Task: estimate the r²SCAN+rVV10 result for monoclinic (P21/c) HfO2 with Sr on 3.12% of the cation sites and Mo on 3.12% of the cation sites (stress-free, one quasi-random Hf30SrMoO64 cell).
Answer: mean static permittivity (at fixed strain) 18.4, lowest principal static permittivity (at fixed strain) 14.8, middle principal static permittivity (at fixed strain) 19.3 and highest principal static permittivity (at fixed strain) 20.9

Q: What does r²SCAN+rVV10 give for (Mg, W) co-doped monoclinic ZrO2 (P21/c) with 6.25% Mg and 6.25% W on the cation sites (zero pressure, one Zr28Mg2W2O64 SQS)?
A: The mean static permittivity (at fixed strain) is 20.7, the lowest principal static permittivity (at fixed strain) is 16.7, the middle principal static permittivity (at fixed strain) is 22.0 and the highest principal static permittivity (at fixed strain) is 23.5.

Task: estimate the r²SCAN result for polar Pca2₁ ZrO2 with cation-site La and anion-site H fractions of 3.12% and 1.56% respectively (zero pressure, one Zr31LaO63H SQS).
Answer: mean static permittivity (at fixed strain) 26.0, static permittivity along the long axis a (at fixed strain) 21.9, static permittivity along b (at fixed strain) 28.0 and static permittivity along the polar axis c (at fixed strain) 28.0

Q: What does GGA-PBEsol give for monoclinic P21/c HfO2 with 18.8% cation-site Tb doping and 4.69% of O sites vacant for charge compensation (zero pressure, one Hf26Tb6O61 SQS)?
A: The mean static permittivity (at fixed strain) is 17.7, the lowest principal static permittivity (at fixed strain) is 15.7, the middle principal static permittivity (at fixed strain) is 18.2 and the highest principal static permittivity (at fixed strain) is 19.3.

Task: estimate the r²SCAN+rVV10 result for P21/c Hf0.5Zr0.5O2 with 12.5% of the cations replaced by Ti (lattice-matched to the polar phase's (001) plane under -2% biaxial strain, own minimum-energy orientation, cation disorder from a single Hf14Zr14Ti4O64 SQS) (remark: not checked against measurements).
Answer: mean static permittivity (at fixed strain) 20.0, static permittivity normal to the film (at fixed strain, with its long axis along the film's normal and its twofold axis in the film's plane) 16.3, mean optical permittivity 5.02, lowest principal static permittivity (at fixed strain) 15.8, middle principal static permittivity (at fixed strain) 21.7 and highest principal static permittivity (at fixed strain) 22.4

Task: estimate the r²SCAN result for vacancy-compensated 12.5 cation% La-doped HfO2 in the polar Pca21 structure (3.12% of O sites vacant, layer-by-layer dopant filling of adjoining cation planes stacked along a) (relaxed lattice, Hf28La4O62 simulation cell).
Answer: mean static permittivity (at fixed strain) 24.1, static permittivity along the long axis a (at fixed strain) 20.9, static permittivity along b (at fixed strain) 26.0 and static permittivity along the polar axis c (at fixed strain) 25.4

Q: What does GGA-PBEsol give for perovskite SrTiO3 with 1 Sr replaced by Ba and 1 Ti by Hf in a supercell of 8 formula units (one quasi-random cell, stress-free, space group R3, pseudocubic axes a ≤ b ≤ c, single domain at 0 K and fixed strain) (remark: the same calculation in r2SCAN+rVV10 missed its lab check; the cell is polar, so this may be a frozen ferroelectric's response; omits the quantum motion that keeps real SrTiO3 non-polar)?
A: The mean static permittivity is 88.3, the static permittivity along a is 88.3, the static permittivity along b is 88.3 and the static permittivity along c is 88.3.

Q: What does HSE06 give for vacancy-compensated Ba-doped Pca2₁ Hf0.25Zr0.75O2, Ba on 3.12% of cation sites and vacancies on 1.56% of O sites (zero pressure, one Zr24Hf7BaO63 SQS)?
A: The mean static permittivity (at fixed strain) is 24.3, the static permittivity along the long axis a (at fixed strain) is 21.1, the static permittivity along b (at fixed strain) is 25.6 and the static permittivity along the polar axis c (at fixed strain) is 26.3.